Calculated properties

LiNb2Po4OCl10 (No. 1) was studied in r2SCAN+rVV10, where its mean Li Bader volume equals 3.5 Å3, its mean Nb Bader volume equals 10.9 Å3, its mean Po Bader volume equals 38.6 Å3, its mean O Bader volume equals 14.1 Å3 and its mean Cl Bader volume equals 30.2 Å3.
Ba6Bi3O2 (I4/mmm) was studied in r2SCAN+rVV10, where its mean Bader effective charge QB of Ba equals 1.32 e, its mean Bader effective charge QB of Bi equals -1.66 e and its mean Bader effective charge QB of O equals -1.47 e.
Within r2SCAN meta-GGA, beta-OsP4 (P-1) is found to have a m*h (10° off [1−11]) of 0.37 m₀, a m*h (24° off [110]) of 0.97 m₀ and a m*h (13° off [011]) of 1.2 m₀.
Within r2SCAN+rVV10, RbLiSiAs2 (No. 12) is found to have an average electron effective mass of 0.21 m₀.
HfVInC (No. 186) was studied in r2SCAN meta-GGA, where its V quadrupolar coupling magnitude equals 0.137 MHz, its highest pure quadrupole resonance frequency of vanadium equals 0.029 MHz, its In-site Vzz equals -22.9 ×10²¹ V/m², its asymmetry parameter η of the In EFG tensor equals 0.00, its In quadrupolar coupling magnitude equals 427 MHz and its highest pure quadrupole resonance frequency of indium equals 71.2 MHz.
Within r2SCAN meta-GGA, BaPdZn (No. 198) is found to have a Pd quadrupolar coupling magnitude of 148 MHz, a highest pure quadrupole resonance frequency of palladium of 44.4 MHz, a Zn-site Vzz of 6.74 ×10²¹ V/m², an asymmetry parameter η of the Zn EFG tensor of 0.00, a Zn quadrupolar coupling magnitude of 19.9 MHz and a highest pure quadrupole resonance frequency of zinc of 5.97 MHz.
Ti2CrAg (No. 123) was studied in r2SCAN meta-GGA, where its Ti-site Vzz equals 0.56 ×10²¹ V/m², its asymmetry parameter η of the Ti EFG tensor equals 0.00, its Ti quadrupolar coupling magnitude equals 3.36 MHz, its highest pure quadrupole resonance frequency of titanium equals 0.720 MHz, its Cr-site Vzz equals 2.06 ×10²¹ V/m² and its asymmetry parameter η of the Cr EFG tensor equals 0.00.
SrZnF6 (P-1) was studied in r2SCAN meta-GGA, where its elastic tensor component C44 equals 33.5 GPa, its elastic tensor component C55 equals 29.5 GPa, its elastic tensor component C66 equals 24.5 GPa, its elastic tensor component C14 equals -9.7 GPa, its elastic tensor component C15 equals 6.8 GPa and its elastic tensor component C16 equals 13.5 GPa.
Within r2SCAN+U shifted to the HSE06 gap, CuCr2PaO8 (No. 119) is found to have a calculated E_onset − Eg of 0.03 eV, a direct absorption onset at α = 10 μm⁻¹ of 1.94 eV, an α_direct at λ = 589 nm of 25 per μm and an ideal PCE at 0.5 μm absorber thickness (direct transitions only) of 29.0 %.
Within r2SCAN meta-GGA, Sc3Pt4Ga4 (No. 71) is found to have a volume of 17.5 Å³/atom.
Within r2SCAN meta-GGA, SrAg3S3 (R-3) is found to have a CIELAB lightness of 41, an a* (CIELAB colour) of -3, a b* (CIELAB color) of -12 and a CIELAB chroma C* of 12.
Sr2Zn2AsP2 (No. 12) was studied in r2SCAN meta-GGA, where its modulus of rigidity equals 40.8 GPa, its elastic modulus equals 99.6 GPa, its Poisson's coefficient ν equals 0.22, its ρ_calc equals 4.64 g/cm³, its modulus of hydrostatic compression equals 59.1 GPa and its AU equals 0.15.
Cu2ZnGa (Pmmn) was studied in r2SCAN meta-GGA, where its wavelength of the dip in reflectivity equals 660 nm and its reflectivity at the dip equals 42 %.
Within r2SCAN meta-GGA, Ti2NbIr (No. 131) is found to have a C_abs/V of a small sphere in water (400–700 nm) of 13 μm²/μm³ and a C_abs/V of a small sphere in water (700–1350 nm) of 3.3 μm²/μm³.
La2CoInO6 (No. 14) was studied in r2SCAN+U shifted to the HSE06 gap, where its direct absorption onset at α = 1 μm⁻¹ equals 4.10 eV, its calculated E_onset − Eg equals 0.31 eV, its direct absorption onset at α = 10 μm⁻¹ equals 4.41 eV, its α_direct at λ = 589 nm equals 0.00 per μm and its ideal PCE at 0.5 μm absorber thickness (direct transitions only) equals 0.0 %.
BaAgAl (C2/m) was studied in r2SCAN meta-GGA, where its reflectivity (450 nm) equals 50 %, its reflectivity (550 nm) equals 49 %, its reflectivity (633 nm) equals 51 % and its reflectivity (650 nm) equals 51 %.
Ca2Pd3Ga4 (No. 69) was studied in r2SCAN meta-GGA, where its DOS at EF equals 0.41 per eV per atom.
Within r2SCAN meta-GGA, Y6ScIn5 (Immm) is found to have a nearest-neighbour bond length d(Y–In) of 3.16 angstrom and a nearest-neighbour bond length d(Y–Sc) of 3.33 angstrom.
Within r2SCAN+rVV10, Cs2TeS4 (C2/m) is found to have a Cs-site Vzz of -5.46 ×10²¹ V/m², an asymmetry parameter η of the Cs EFG tensor of 0.06, a Cs quadrupolar coupling magnitude of 0.453 MHz, a highest pure quadrupole resonance frequency of cesium of 0.097 MHz, a Te-site Vzz of -107 ×10²¹ V/m² and an asymmetry parameter η of the Te EFG tensor of 0.06.
Within r2SCAN meta-GGA, TaV2Sn (No. 123) is found to have an interband contribution to ε2 at 3 eV of 19 and an interband contribution to ε2 at 5 eV of 13.
Within r2SCAN meta-GGA, AgVOF4 (P21/c) is found to have a calculated minimum direct energy gap of 1.80 eV.
Within r2SCAN+U, RbK3Mn2F12 (No. 115) is found to have a nearest-neighbour bond length d(Mn–F) of 1.81 angstrom, a nearest-neighbour bond length d(K–F) of 2.87 angstrom and a nearest-neighbour bond length d(Rb–F) of 2.92 angstrom.
Within r2SCAN+rVV10, Sr2MgSbAs (No. 36) is found to have an average electron effective mass of 0.36 m₀.
LaMg2In (F-43m) was studied in r2SCAN meta-GGA, where its 5d-projected local density of states at the Fermi level per eV per lanthanum atom equals 0.45, its 4f-projected local density of states at the Fermi level per eV per lanthanum atom equals 0.16, its 5s-projected local density of states at the Fermi level per eV per indium atom equals 0.079 and its 5p-projected local density of states at the Fermi level per eV per indium atom equals 0.15.
Within r2SCAN meta-GGA, NaCdVO4 (Cmcm) is found to have a K0 of 64 GPa.
Within r2SCAN meta-GGA, YPd2Ge (Pnma) is found to have a mean Y Bader volume of 15.1 Å3, a mean Pd Bader volume of 20.5 Å3 and a mean Ge Bader volume of 16.7 Å3.
PbBi6O4(PO4)4 (No. 2) was studied in r2SCAN meta-GGA, where its electron m* at 15° relative to the a–b plane normal equals 0.68 m₀, its effective electron mass at 26° to the a* axis equals 1.6 m₀ and its effective mass of electrons at an angle of 10° to the crystallographic b axis equals 4.7 m₀.
Y2Zr (No. 139) was studied in r2SCAN meta-GGA, where its reflectivity (450 nm) equals 51 %, its reflectivity (550 nm) equals 55 %, its reflectivity (633 nm) equals 56 % and its reflectivity (650 nm) equals 57 %.
Within r2SCAN+rVV10, LiSbPo2 (No. 15) is found to have a heat of formation of -0.34 eV per atom.
La2NiGe3 (Fmmm) was studied in r2SCAN meta-GGA, where its bare conduction-electron plasma energy Ep equals 2.59 eV, its unscreened plasma energy (minimum over polarisation directions) equals 2.36 eV, its lowest plasmon frequency equals 13.67 eV, its opaque-surface solar absorptance α_sol equals 51 %, its VLT (10 nm film) equals 27 % and its spectral extent of optical hyperbolicity equals 0.00 eV.
La2GeAs (No. 63) was studied in r2SCAN+rVV10, where its interband contribution to ε2 at 0.5 eV equals 17, its interband contribution to ε2 at 0.75 eV equals 14, its interband contribution to ε2 at 1 eV equals 17, its interband contribution to ε2 at 1.25 eV equals 13, its interband contribution to ε2 at 1.5 eV equals 8.9 and its interband contribution to ε2 at 2 eV equals 11.
Within r2SCAN+rVV10, Sr3PtBi2 (No. 62) is found to have a volume of 32.8 Å³/atom.